Simulation summary

When BaCrF4 [R-3] is calculated with the learned potential PET-OMATPES, at its own relaxed structure and not DFT's, the mean atomic volume of the MLFF-optimized structure is 17.40 Å³ per atom, the MLIP formation energy (MLIP-relaxed structures) is -3.468 eV/atom and the ΔE_MLIP vs. competing phases (all phases MLIP-relaxed) is 63 meV per atom.